θ-Al₂O₃, Hf_Al-N_O pair, charge-state-specific ground-state geometry by DD-r2SCAN (remark: not checked against measurements) => (-/0) acceptor level above the valence band 7.41 eV, pressure coefficient of the (0/-1) charge transition level with respect to the valence band edge 8 meV/GPa, pressure coefficient of the (0/-1) transition level relative to the conduction band, as depth below the CBM 37 meV/GPa
diffusion of the interstitial H along the coincidence interface of Al-terminated θ-CuAl2(001) with O-terminated α-quartz SiO2(0001), domain-matched at 3:5 surface unit cells, 15° twist, SiO₂ carrying strains of 3.5% and -0.4% by RPBE (remark: the same calculation in r2SCAN missed its lab check; an idealized interface) => migration barrier along [010] 0.92 eV, migration barrier along [1̄00] 0.92 eV, excess migration barrier over bulk for the easiest direction 0.80 eV, migration barrier in the easiest direction minus the bulk's, plus the segregation energy 0.18 eV
amorphous 1:3:2 indium-gallium-zinc oxide, mean spectrum of 8 random O atoms, quenched, defect-free, sample ID 8, 1 eV broadening applied, energy calibrant: measured ZnO peak by r2SCAN with half a core hole (remark: such values missed their lab check; a learned potential made the glass) => O K-edge absorption onset at a cross section of 0.25 Mb 532.50 eV, O K-edge absorption centroid position in the 528–548 eV window 539.06 eV, E_peak of the O K-edge absorption (single peak) 538.2 eV
α-GaN, Cd_Ga-v_Ga pair, N↑ − N↓ equivalent to 2 μB at q = +2 and 1 μB at q = +1 by HISS (remark: the same atoms are lower as another defect; such barriers missed their lab check, and real ones can be far lower) => Eb (Marcus), electron capture, q = +2 1.74 eV, classical barrier for hole capture at charge state +1 (configuration-coordinate diagram) 0.02 eV, nonradiative hole capture barrier in the Marcus approximation, charge state +1 before capture 0.02 eV
hydrogen interstitial defect in amorphous In-Sn-Zn oxide of metal composition In:Sn:Zn = 1:1:1, 150-atom supercell, sample 5, EF at the CBM, referenced to ½H₂ by HSE06 (relaxed in HSE06) (remark: a learned potential made the glass; not checked against measurements) => E_form (q = +1, most stable site) -1.46 eV, formation energy of the charge -1 defect at its most stable site, with only hydrides counted in the -1 state 0.51 eV, defect formation energy at the lowest-energy site (q = -1, OH beside two trapped electrons) -0.23 eV
Si₀.₅Ge₀.₅(100)-(2×1):H (one H per dimer atom), etch step (*Ge)2(*SiH)Ge• + SF4(g) → (*Ge)2(*SiH)GeF + SF3(g) (the dangling bond taking F from SF4), computational cell spanning 1.22 nm² in the surface plane by transition-state theory on HSE06-D3(BJ)//r2SCAN+rVV10 with a ωB97M-V cluster correction (remark: r2SCAN+rVV10 missed its lab check on barriers; one random arrangement of the alloy; semilocal DFT tends to lower or remove radicals' barriers) => log10 of the forward rate per vacant site (s⁻¹) from the gas at a reactant partial pressure of 1 Torr and 25 °C -4.5, log10 of the forward rate per vacant site (s⁻¹) from the gas at a reactant partial pressure of 1 Torr and 250 °C -1.8, log10 of the forward rate per vacant site (s⁻¹) from the gas at a reactant partial pressure of 1 Torr and 600 °C -0.1, log10 of the forward rate constant (s⁻¹) at 25 °C, starting from the adsorbed reactant 4.4, log10 of the forward rate constant (s⁻¹) at 250 °C, starting from the adsorbed reactant 8.1
Bi_Nb in a-Ni₆₀Nb₄₀, arithmetic mean over sites by PBEsol on r2SCAN geometries (remark: not checked against measurements; a learned potential made the glass; only 1 site gave a value; sites were chosen for an easy hop of the host's atom) => impurity–vacancy binding energy with a neighboring V_Nb (positive values mean attraction) 0.10 eV
CO₂/RuAl(110) with mixed Al/Ru termination by r2SCAN+rVV10//rev-vdW-DF2 (remark: the same calculation in rev-vdW-DF2 missed its lab check; the slab's lower magnetic state isn't used) => adsorption energy E_ads (negative = bound) -0.80 eV, E_f [H₂O(g)/CH₄(g)/H₂(g) reference] 1.53 eV
oxygen-vacancy–sulfur complex near the interface of an amorphous SiO₂ film on amorphous InGaZnO₄, within non-crystalline InGaZnO₄, 0.7 Å from interface no. 2 by HSE06 (remark: one site in one model) => net spin moment of the cell at charge +2 0.00 μB, shortest bond length of the S atom, to O, charge state +2 1.638 Å, intrinsic atomic orbital (IAO) partial charge of S in charge state +2 0.23 e
single Pd-for-Si substitution in the terminating Si plane of NiSi₂(111) by rev-vdW-DF2 (remark: this method missed its lab check on pure metals) => substitutional formation energy E_form (Pd supplied by solid palladium, Si removed to solid silicon) 0.51 eV, ΔE_seg (this site minus the equivalent site at 4.6 Å depth) 1.11 eV
surface reaction CHN(CH)CHCHN_ads → CHN(C)CHCHN_ads + H_ads on CoSi₂(110), Co/Si termination by harmonic transition-state theory on optB88-vdW//rev-vdW-DF2 (remark: the same calculation in rev-vdW-DF2 missed its lab check on barriers) => log10 of the forward rate constant in s⁻¹ at 200 °C 3.9, log10 of the forward rate constant in s⁻¹ at 300 °C 5.5, log10 of the forward rate constant in s⁻¹ at 400 °C 6.7
OH-covered bixbyite Y₂O₃(111), bridging OH site density 3.1 per nm², reaction O-H* + Ti(NMe2)4 → O-Ti(NMe2)3* + HNMe2 (first ligand exchange), cell cross-section 1.94 nm² parallel to the surface by ωB97M-V//r2SCAN+rVV10 (remark: not checked against measurements) => overall reaction energy, from separated reactants to separated products -1.90 eV, reaction energy excluding product desorption (separated reactants to adsorbed products) -2.56 eV, ΔE_des of the gaseous product 0.66 eV
reaction 1/2 [RhCl(CO)2]2(g) + 1/4 [AlH(CH3)2]2(g) → Rh(s) + 1/2 Al(CH3)Cl2(g) + 2 CO(g) + 1/2 CH4(g) by rev-vdW-DF2 (remark: this method missed its lab check, putting depositions too far uphill) => electronic contribution to the reaction energy 0.39 eV
sinoite (Si₂N₂O), Cu_Si defect, N↑ − N↓ equivalent to 1 μB at q = -2 and 0 μB at q = -3 by HSE06 (remark: such energies were too low in their lab check) => vertical transition energy for radiative electron capture, initial charge state -2 0.26 eV, E_opt (vertical), electron photoionization to the conduction band from charge -3 1.88 eV, classical (Franck-Condon) emission energy for radiative hole capture at charge -3 4.71 eV, E_opt (vertical), hole photoionization to the valence band from charge -2 6.34 eV
amorphous oxide of In and Zn in the atomic ratio 1:2, O atom (bonded to 2 In and 2 Zn; 3.01 Å from the defect) at an O vacancy (charge +2; the missing O was bonded to 2 In and 2 Zn; nearest metals Zn at 2.2 Å, In at 2.5 Å, In at 2.6 Å, Zn at 2.7 Å and Zn at 3.1 Å) by HSE06 on r2SCAN geometries (remark: such values missed their lab check; a learned potential made the glass; the sign means little, as η is near 1) => ¹⁷O quadrupolar coupling constant C_Q -3.96 MHz
ZrSi₂ (space group No. 63), sulfur trapped by the zirconium vacancy, S coordinated by 2 Si + 5 Zr, Si host atoms displaced from ideal positions, incl. vacancy formation energy, references: gaseous S₂ for S, pure Zr for the removed atom by r2SCAN+rVV10 on rescaled r2SCAN geometries (remark: not checked against measurements) => heat of solution without zero-point correction 3.72 eV, ZPE-corrected solution energy (ZPE from r2SCAN) 3.74 eV